Computed values

the reaction COH* → OH* + C* on Ru(10-11); optB88-vdW//rev-vdW-DF2 (remark: the same calculation in rev-vdW-DF2 missed its lab check); activation energy from the adsorbed reactant 1.01 eV
Ir(cyclo-C(CH2)CHCHCHCH)* → Ir* + cyclo-C(CH2)CHCHCHCH* on Ir(111); r2SCAN+rVV10//rev-vdW-DF2 (remark: the same calculation in rev-vdW-DF2 missed its lab check); activation energy from the adsorbed reactant 1.06 eV